Q: What does r²SCAN with spin–orbit coupling give for triclinic C16H28N2O5 [P1, No. 1]?
A: The SOC-induced valence-band spin splitting is 0.00 meV and the conduction-band spin splitting Δc is 0.00 meV.

Task: estimate the r²SCAN with spin–orbit coupling result for orthorhombic rubidium acetylide (Rb2C2) [Pnma, No. 62].
Answer: SOC-induced valence-band spin splitting 0.00 meV, coefficient α of the SOC-induced valence-band spin splitting 0.00 eV Å, conduction-band spin splitting Δc 0.00 meV and conduction-band spin-splitting coefficient α 0.00 eV Å

Task: estimate the r²SCAN with spin–orbit coupling result for triclinic C18H20O2 [P-1, No. 2].
Answer: SOC-induced valence-band spin splitting 0.00 meV, coefficient α of the SOC-induced valence-band spin splitting 0.00 eV Å, conduction-band spin splitting Δc 0.00 meV and conduction-band spin-splitting coefficient α 0.00 eV Å

Q: What does r²SCAN with spin–orbit coupling give for double perovskite strontium yttrium tantalate?
A: The SOC-induced valence-band spin splitting is 0.00 meV, the coefficient α of the SOC-induced valence-band spin splitting is 0.00 eV Å, the conduction-band spin splitting Δc is 0.00 meV and the conduction-band spin-splitting coefficient α is 0.00 eV Å.

Q: What does r²SCAN with spin–orbit coupling give for Li4IBrCl2 [Pmn21]?
A: The SOC-induced valence-band spin splitting is 0.00 meV and the conduction-band spin splitting Δc is 0.00 meV.

Q: What does r²SCAN with spin–orbit coupling give for C8H16N4S2 [P-1]?
A: The SOC-induced valence-band spin splitting is 0.00 meV, the coefficient α of the SOC-induced valence-band spin splitting is 0.00 eV Å, the conduction-band spin splitting Δc is 0.00 meV and the conduction-band spin-splitting coefficient α is 0.00 eV Å.

Q: What does r²SCAN with spin–orbit coupling give for tetragonal LiTl2SbSe4 [I-4, No. 82]?
A: The SOC-induced valence-band spin splitting is 2 meV and the conduction-band spin splitting Δc is 42 meV.

Q: What does r²SCAN with spin–orbit coupling give for triclinic Ca2Zn7F18 [P-1, No. 2]?
A: The SOC-induced valence-band spin splitting is 0.00 meV, the coefficient α of the SOC-induced valence-band spin splitting is 0.00 eV Å, the conduction-band spin splitting Δc is 0.00 meV and the conduction-band spin-splitting coefficient α is 0.00 eV Å.

Task: estimate the r²SCAN with spin–orbit coupling result for C6H5FN2O4 [Pc].
Answer: SOC-induced valence-band spin splitting 0.00 meV and conduction-band spin splitting Δc 0.00 meV

Q: What does r²SCAN with spin–orbit coupling give for tetragonal Tl6SI4 [P4/mnc, No. 128]?
A: The SOC-induced valence-band spin splitting is 0.00 meV, the coefficient α of the SOC-induced valence-band spin splitting is 0.00 eV Å, the conduction-band spin splitting Δc is 0.00 meV and the conduction-band spin-splitting coefficient α is 0.00 eV Å.

Task: estimate the r²SCAN with spin–orbit coupling result for tetragonal gold monochloride (AuCl) [I41/amd, No. 141].
Answer: SOC-induced valence-band spin splitting 0.00 meV, coefficient α of the SOC-induced valence-band spin splitting 0.00 eV Å, conduction-band spin splitting Δc 0.00 meV and conduction-band spin-splitting coefficient α 0.00 eV Å

Task: estimate the r²SCAN with spin–orbit coupling result for monoclinic Bi4V2O11 [P21/c, No. 14].
Answer: SOC-induced valence-band spin splitting 0.00 meV, coefficient α of the SOC-induced valence-band spin splitting 0.00 eV Å, conduction-band spin splitting Δc 0.00 meV and conduction-band spin-splitting coefficient α 0.00 eV Å

Task: estimate the r²SCAN with spin–orbit coupling result for Cs4Re6(CN)4S9 [P-1].
Answer: SOC-induced valence-band spin splitting 0.00 meV, coefficient α of the SOC-induced valence-band spin splitting 0.00 eV Å, conduction-band spin splitting Δc 0.00 meV and conduction-band spin-splitting coefficient α 0.00 eV Å

Q: What does r²SCAN with spin–orbit coupling give for Ba2SeICl [P3m1]?
A: The SOC-induced valence-band spin splitting is 57 meV, the coefficient α of the SOC-induced valence-band spin splitting is 0.32 eV Å, the conduction-band spin splitting Δc is 0.00 meV and the conduction-band spin-splitting coefficient α is 0.05 eV Å.

Task: estimate the r²SCAN with spin–orbit coupling result for rhombohedral SrCaNF [R3m, No. 160].
Answer: SOC-induced valence-band spin splitting 1 meV, conduction-band spin splitting Δc 0.00 meV and conduction-band spin-splitting coefficient α 0.06 eV Å

Q: What does r²SCAN with spin–orbit coupling give for monoclinic SnP4O12 [C2/c, No. 15]?
A: The SOC-induced valence-band spin splitting is 0.00 meV, the coefficient α of the SOC-induced valence-band spin splitting is 0.00 eV Å, the conduction-band spin splitting Δc is 0.00 meV and the conduction-band spin-splitting coefficient α is 0.00 eV Å.

Task: estimate the r²SCAN with spin–orbit coupling result for cubic LiMgRhH6 [P-43m, No. 215].
Answer: SOC-induced valence-band spin splitting 1 meV, conduction-band split-off energy 0.00 eV and conduction-band spin splitting Δc 0.00 meV

Q: What does r²SCAN with spin–orbit coupling give for trigonal BiTiTaO6 [P-31c, No. 163]?
A: The SOC-induced valence-band spin splitting is 0.00 meV, the coefficient α of the SOC-induced valence-band spin splitting is 0.00 eV Å, the conduction-band spin splitting Δc is 0.00 meV and the conduction-band spin-splitting coefficient α is 0.00 eV Å.

Task: estimate the r²SCAN with spin–orbit coupling result for rhombohedral calcium orthovanadate (Ca3V2O8) [R-3m, No. 166].
Answer: SOC-induced valence-band spin splitting 0.00 meV, coefficient α of the SOC-induced valence-band spin splitting 0.00 eV Å, conduction-band spin splitting Δc 0.00 meV and conduction-band spin-splitting coefficient α 0.00 eV Å

Task: estimate the r²SCAN with spin–orbit coupling result for Ca2GaAlO5 [Cmc21].
Answer: SOC-induced valence-band spin splitting 2 meV and conduction-band spin splitting Δc 0.00 meV

Task: estimate the r²SCAN with spin–orbit coupling result for AgIrBr4 [C2/m].
Answer: SOC-induced valence-band spin splitting 0.00 meV, coefficient α of the SOC-induced valence-band spin splitting 0.00 eV Å, conduction-band spin splitting Δc 0.00 meV and conduction-band spin-splitting coefficient α 0.00 eV Å

Task: estimate the r²SCAN with spin–orbit coupling result for tetragonal bismuth titanium niobate (Bi3TiNbO9) [I4mm, No. 107].
Answer: SOC-induced valence-band spin splitting 0.00 meV, conduction-band spin splitting Δc 0.00 meV and conduction-band spin-splitting coefficient α 0.18 eV Å

Q: What does r²SCAN with spin–orbit coupling give for Na2In2GeS6 [Cc]?
A: The SOC-induced valence-band spin splitting is 6 meV, the coefficient α of the SOC-induced valence-band spin splitting is 0.12 eV Å and the conduction-band spin splitting Δc is 0.00 meV.

Q: What does r²SCAN with spin–orbit coupling give for trigonal PbLa2I2 [P-3m1, No. 164]?
A: The SOC-induced valence-band spin splitting is 0.00 meV, the coefficient α of the SOC-induced valence-band spin splitting is 0.00 eV Å, the conduction-band spin splitting Δc is 0.00 meV and the conduction-band spin-splitting coefficient α is 0.00 eV Å.